Within DFT-PBEsol, the orthorhombic TaIr$_2$(010) surface [Cmmm] (thickness t = 6.0 Å) is found to have a theoretical band gap of 0.00 eV.
Li at the Ga position (LiGa) in alpha-gallia [R-3c] (substitution level 1/16) was studied in DFT-PBEsol, where its net spin magnetization integrated over the cell equals 1.999 μB and its highest spin moment of any atom equals 0.194 μB.
Cd at the Cu position (CdCu) in hexagonal Mg$_3$Y$_3$PdCuGa [P-6] (25% Cd doping) was studied in DFT-r2SCAN, where its lattice parameter along the a axis equals 7.506 angstrom, its lattice parameter c equals 4.090 angstrom, its mean dopant–neighbour distance over the 6 closest atoms equals 2.852 angstrom and its relative change in mean atomic volume equals 1.428 %.
the trigonal InBP$_2$(11-20) surface [P3m1] (thickness t = 9.0 Å) was studied in DFT-PBEsol, where its surface formation energy equals -0.06 J/m².
the monoclinic Sn$_3$Se$_4$(110) surface [C2/m] (thickness t = 11.5 Å) was studied in DFT-PBEsol, where its surface formation energy equals 0.33 J/m².
tetragonal Cr$_4$Ga [I4/m] was studied in mBEEF (remark: doubtful: the average over energy may be far from the value at the Fermi level itself, and can even change the other way), where its average DOS within approximately ±0.4 eV of the Fermi level equals 0.644 states/eV per atom.
Within DFT-r2SCAN, Ta substituting for Sc (site 2 of 2) in Y3ScO6 [R-3] (1 in 4) is found to have a theoretical largest spacing between adjacent energy levels near the Fermi level of 4.010 eV and a theoretical HOMO-LUMO energy gap ΔE$_{HL}$ of 0.000 eV.
Within DFT-PBEsol, P substituting for Se (site 2 of 5) in Zn7Se5Te2 [R3m] (1 in 15) (remark: doubtful: it relaxed to a cell whose proportions differ from the given one's by over 8%) is found to have a substitutional energy of 1.48 eV.
Within N12-SX, Al at the Sc position (AlSc) (site 2 of 2) in trigonal ScInN$_2$ [P3m1] (substitution level 1/8) is found to have a theoretical largest spacing between adjacent energy levels near the Fermi level of 2.261 eV and a theoretical HOMO-LUMO energy gap ΔE$_{HL}$ of 2.261 eV.
Within DFT-r2SCAN, orthorhombic NbCo$_5$PtAl [Amm2] is found to have an average DOS within approximately ±0.4 eV of the Fermi level of 0.788 states/eV per atom, a spin polarization P close to the Fermi level of -45.36 % and a highest spin moment of any atom of 1.743 μB.
Ta3W4Mo2 [P-3m1] was studied in DFT-HSE06, where its average DOS within approximately ±0.2 eV of the Fermi level equals 0.349 states/eV per atom.
Within r²SCAN+D3(BJ), the neutral At vacancy (VAt) (next to 3 K and 3 Rb) in trigonal Rb$_2$KAt$_3$ [P-3m1] (24-atom simulation cell) (remark: doubtful: the moment doesn't fit the electron count, so bands are partly filled on this k-mesh) is found to have a net spin magnetization integrated over the cell of 0.889 μB and a highest spin moment of any atom of 0.024 μB.